sulfur (No. 14), -3.6% isotropic strain within the (100) plane by r2SCAN+D3(BJ) → longest distance from S to its first shell of neighbours 2.193 Å, strain normal to the (100) plane 4.385 %
Rb2SrSn2S4 (C2/m), -1% biaxial strain in the (001) plane by HSE06 → longest distance from S to its first shell of neighbours 3.285 Å, strain normal to the (001) plane 0.495 %
Ag2SiS3 (No. 14), +1% isotropic strain within the (001) plane by r²SCAN → longest distance from S to its first shell of neighbours 2.180 Å, strain normal to the (001) plane -1.215 %
Sr2Bi2S7 (No. 74), pressurized to 2 GPa by r²SCAN (remark: doubtful: the cell's symmetry or starting geometry may have kept it from a lower structure) → longest distance from S to its first shell of neighbours 3.126 Å, change in volume -3.285 %
tetrabasic lead sulfate (Pb5SO8), +1% isotropic strain within the (001) plane by GGA-PBEsol → longest distance from S to its first shell of neighbours 1.501 Å, strain normal to the (001) plane -0.823 %
Zr2SnSSe5 (No. 8), +1.6% isotropic strain within the (001) plane by r2SCAN+D3(BJ) → longest distance from S to its first shell of neighbours 2.692 Å, strain normal to the (001) plane -0.989 %
TaNb2MoS8 (No. 25) by r2SCAN+D3(BJ) → longest distance from S to its first shell of neighbours 2.476 Å
Mg4NiPtS8 (No. 12), uniaxial [100] strain of +1.6% by r²SCAN → longest distance from S to its first shell of neighbours 2.612 Å, mean transverse strain -0.534 %
C4H9PO4S (No. 7), uniaxial [001] strain of +1% by r2SCAN+D3(BJ) → longest distance from S to its first shell of neighbours 1.803 Å, mean transverse strain -0.309 %
CuHg2InS4 (No. 8), -1.2% isotropic strain within the (100) plane by r²SCAN → longest distance from S to its first shell of neighbours 2.622 Å, strain normal to the (100) plane 0.958 %
C22H24S2 (P-1), at 2 GPa by HSE06+D3 → longest distance from S to its first shell of neighbours 1.732 Å, change in volume -11.88 %
sulfur dioxide (No. 41), pressurized to 3 GPa by HSE06+D3 → longest distance from S to its first shell of neighbours 1.423 Å, change in volume -19.59 %
ZrPt2S6 (No. 12), uniaxial [010] strain of -0.5% by HSE06+D3 → longest distance from S to its first shell of neighbours 2.564 Å, mean transverse strain 0.141 %
C3H20N4S10 (No. 42), pressurized to 1 GPa by r2SCAN+D3(BJ) → longest distance from S to its first shell of neighbours 1.722 Å, change in volume -6.812 %
AuTaS3 (Cmcm), at 12 GPa by r²SCAN → longest distance from S to its first shell of neighbours 2.703 Å, change in volume -9.273 %
Sn5STe4 (No. 44) by GGA-PBEsol → longest distance from S to its first shell of neighbours 2.892 Å
PtNb2S4Se2 (No. 12), +1.2% isotropic strain within the (010) plane by r2SCAN+D3(BJ) → longest distance from S to its first shell of neighbours 2.619 Å, strain normal to the (010) plane -0.304 %
silver copper sulfide (No. 63), -1% isotropic strain within the (001) plane by r²SCAN → longest distance from S to its first shell of neighbours 2.442 Å, strain normal to the (001) plane 1.105 %
Al2SeSCl2 (No. 6), uniaxial [010] strain of -2.4% by HSE06+D3 → longest distance from S to its first shell of neighbours 2.302 Å, mean transverse strain 0.471 %
Mg4ZnSSe4 (P1), -2% uniaxial strain along [001] by HSE06 → longest distance from S to its first shell of neighbours 2.462 Å, mean transverse strain 0.667 %
Y3InS6 (No. 36), uniaxial [100] strain of -0.75% by HSE06 → longest distance from S to its first shell of neighbours 2.912 Å, mean transverse strain 0.175 %
Cd2Hg3S2Se3 (No. 8), -2.4% isotropic strain within the (100) plane by r²SCAN → longest distance from S to its first shell of neighbours 2.587 Å, strain normal to the (100) plane 2.796 %
copper germanium sulfide (No. 44), pressurized to 10 GPa by r²SCAN → longest distance from S to its first shell of neighbours 2.285 Å, change in volume -9.218 %
InBiS2 (No. 12), pressurized to 3 GPa by GGA-PBEsol → longest distance from S to its first shell of neighbours 2.720 Å, change in volume -4.696 %